Calculated properties

| Crystal | Case | Functional | Remark | Adsorption energy E_ads (negative = exothermic) [eV] |
|---|---|---|---|---|
| SiMe2(OMe)2 adsorbed on α-cristobalite SiO2(101) with 4.9 single silanols per nm² | adsorbed without dissociation, 0.61/nm² | RPBE-D3//r²SCAN+rVV10 | the same calculation in r2SCAN+rVV10 missed its lab check | -0.93 |